Calculated properties

Ag₂Rb₁₃P₅ (space group P6₃/mmc, no. 194), temperature: 300, doping: 20; r2SCAN with spin-orbit coupling; n-type conductivity mass at room temperature and a doping level of 10²⁰ cm⁻³ 0.41 m0; (S²σ)_max for electron doping (CRTA, τ = 10 fs, T = 300 K) 1.9 μW/(cm K²); (S²σ)_max for electron doping along the highest-PF axis (CRTA, τ = 10 fs, T = 300 K) 2.2 μW/(cm K²); p-type conductivity mass at room temperature and a doping level of 10²⁰ cm⁻³ 3.35 m0; power factor S²σ at optimal hole doping at room temperature for a relaxation time of 10 fs 6.7 μW/(cm K²); maximum p-type power factor along the best axis at room temperature (τ = 10 fs) 9.5 μW/(cm K²)
AlNi₂Hf₂Sb (space group I4̄2d, no. 122), temperature: 300, doping: 20; r2SCAN with spin-orbit coupling; n-type conductivity mass at room temperature and a doping level of 10²⁰ cm⁻³ 0.64 m0; (S²σ)_max for electron doping (CRTA, τ = 10 fs, T = 300 K) 13.9 μW/(cm K²); (S²σ)_max for electron doping along the highest-PF axis (CRTA, τ = 10 fs, T = 300 K) 15.1 μW/(cm K²); p-type conductivity mass at room temperature and a doping level of 10²⁰ cm⁻³ 1.51 m0; power factor S²σ at optimal hole doping at room temperature for a relaxation time of 10 fs 20.9 μW/(cm K²); maximum p-type power factor along the best axis at room temperature (τ = 10 fs) 24.8 μW/(cm K²)